Simulation summary

| crystal | symmetry | theory | result |
|---|---|---|---|
| Ba3RhO5 | No. 127 | DFT-r2SCAN | Ba 5p PDOS per atom integrated over occupied states 5.9; band center ε_5p − E_VBM of occupied Ba states -11.64 eV; Rh 4d PDOS per atom integrated over occupied states 7.0; band center ε_4d − E_VBM of occupied Rh states -4.07 eV; O 2p PDOS per atom integrated over occupied states 5.1; band center ε_2p − E_VBM of occupied O states -2.52 eV |
| Nb4FeGe | No. 124 | DFT-r2SCAN | Nb 4d PDOS per atom integrated over occupied states 4.2; occupied Nb 4d band center relative to the Fermi level -2.05 eV; Fe 3d PDOS per atom integrated over occupied states 6.7; occupied Fe 3d band center relative to the Fermi level -2.47 eV; Ge 4s PDOS per atom integrated over occupied states 1.2; occupied Ge 4s band center relative to the Fermi level -9.56 eV |